Computed values

- Hf2TiS3Se3 (space group Cm), -1.5% biaxial strain in the (001) plane: PET-MAD-S 1.6+D3(BJ) (machine-learned potential) E$_{strained}$ − E$_{unstrained}$ 5.065 meV per atom, mean biaxial stress (tension positive) -2.389 GPa
- TiTaC$_{2}$ (space group Pmmn), shear strain of +1.5% between the [001] and [100] directions: PET-MAD-S 1.6 (machine-learned potential) E$_{strained}$ − E$_{unstrained}$ 1.643 meV per atom, σ$_{shear}$ 3.420 GPa
- PtNi$_{3}$AuZn$_{3}$ (space group P-4m2), (100) plane strained biaxially by +1.6%: PET-OMat-S (machine-learned potential) E$_{strained}$ − E$_{unstrained}$ 2.617 meV per atom, mean biaxial stress (tension positive) 1.881 GPa
- PbSnO2 (space group R3m), +3% biaxial strain in the (0001) plane: r2SCAN E$_{strained}$ − E$_{unstrained}$ 10.55 meV per atom, mean biaxial stress (tension positive) 2.897 GPa
- NbW$_{3}$C$_{4}$ (space group Imm2), (100) in-plane biaxial strain of +3%, no out-of-plane cell relaxation: MACE-MPA-0 (machine-learned potential) E$_{strained}$ − E$_{unstrained}$ 58.43 meV per atom, mean biaxial stress (tension positive) 27.28 GPa
- KNi2In9 (space group P6/mmm), -1% biaxial strain in the (11-20) plane: PET-OMat-S (machine-learned potential) E$_{strained}$ − E$_{unstrained}$ 1.004 meV per atom, mean biaxial stress (tension positive) -0.661 GPa
- ScAlN$_{2}$ (space group Pna2$_{1}$), (100) plane strained biaxially by -0.75%: PBEsol E$_{strained}$ − E$_{unstrained}$ 0.602 meV per atom, mean biaxial stress (tension positive) -1.076 GPa
- cubic sodium selenoantimonate, (001) plane strained biaxially by +2.4%: PBE+D3(BJ) E$_{strained}$ − E$_{unstrained}$ 3.514 meV per atom, mean biaxial stress (tension positive) 0.981 GPa